First-principles data

Compound; Symmetry; System; Method; Remark; Result
Ba2AuCuAs2; P-6m2; at 6 GPa; PET-OMat-S (machine-learned potential); -; average volume per atom 24.7 A^3/atom
La4Al3Ga; C2/m; -; r2SCAN+SOC; -; average volume per atom 26.3 A^3/atom
Mg3SnPb2As3Sb3; Cm; -; r2SCAN meta-GGA; -; Mg-site bond length averaged over the 4 nearest neighbours 2.705 Å
Ca2CrO4; I4/mmm; antiferromagnetic order between adjacent (001) planes; r2SCAN meta-GGA; -; "electronic DOS in a window of about ±0.4 eV centered on the Fermi energy 0.302 states/eV per atom; largest local spin magnetic moment μ_spin 1.920 Bohr magnetons"
MgSc2Ge2; P4/mbm; -; PET-MAD-S 1.6 (machine-learned potential); -; formation energy per atom -0.78 eV atom⁻¹
Al7AsSb6; I-4m2; -; PBEsol+SOC; doubtful: it includes the strain energy of another functional's geometry; formation energy per atom -0.14 eV atom⁻¹
gallium vanadate (GaVO4); I41/amd; -; DFT (PBEsol); -; bulk modulus 185 GPa
Al5As3Se3; Pmm2; -; HSE06 hybrid DFT; -; calculated bandgap 2.11 eV